Simulation summary

Formula & Symmetry & Case & Method & Volume [Å³ per atom] \\
\hline
InGa3Al2As2Sb4 & No. 1 & P1 atomic arrangement with 50% mixed pairs & HSE06 hybrid DFT & 27.8 \\